Calculated properties

Crystal, Method, Result
"C_B(0,0) C_B(0,1) C_B(1,1) C_B(1,2) C_N(0,0) C_N(0,1) C_N(1,1) C_N(1,2) defect complex in hBN at strain ε = (+1.8%, +0.2%)", ΔSCF with r2SCAN (spin-purified singlet), zero-phonon line energy 1.855 eV
"NV⁻ in strained 3C-SiC with ε = (+0.3, +0.3, +2)%", "VASP (PBE, k-mesh)", zero-phonon line energy 0.9373 eV; Stark dipole (z component) -0.338 D